First-principles data

When a 2D form of Nb3VTe8 [R-3m, No. 166] (2L) is calculated with rVV10 (remark: not the ground state), the density of states within about 0.2 eV of the Fermi level is 0.544 states/eV per atom, the spin polarisation near the Fermi level is 9.44 % and the largest spin moment on one atom is 1.723 μB.

When a (110)-oriented surface of Mn2GaGe [I4mm, No. 107] (t_film = 5.7 Å) is calculated with HSE03, the density of states within about 0.2 eV of the Fermi level is 0.317 states/eV per atom, the spin polarisation near the Fermi level is 18.32 % and the largest spin moment on one atom is 4.182 μB.

We ran HSE06 on a (100)-oriented surface of CoPd3 [I4/mmm, No. 139] (t_film = 7.6 Å) and found that its density of states within about 0.2 eV of the Fermi level is 0.345 states/eV per atom, its spin polarisation near the Fermi level is -40.61 % and its largest spin moment on one atom is 2.638 μB.

We ran r2SCAN on a (101)-oriented surface of Ca5Ag4Zn [P4/mmm, No. 123] (t_film = 10.7 Å) and found that its density of states within about 0.2 eV of the Fermi level is 0.628 states/eV per atom.

We ran r2SCAN+D3(BJ)-ATM on the (10-11) surface of Ag4Sn2Se5 [R-3m] (3.6 Å film) and found that its density of states within about 0.2 eV of the Fermi level is 0.605 states/eV per atom.

When a (100)-oriented surface of ordered Hf0.5Ti0.5NbGe [I4mm, No. 107] (t_film = 7.6 Å) is calculated with PBEsol, the density of states within about 0.2 eV of the Fermi level is 1.189 states/eV per atom.

When Rh2Pt3 [I4/mmm, No. 139] is calculated with HISS, the density of states within about 0.2 eV of the Fermi level is 1.152 states/eV per atom.

We ran PBEsol on the (111) surface of YbSn3 [Pm-3m] (8.0 Å film) and found that its density of states within about 0.2 eV of the Fermi level is 0.548 states/eV per atom.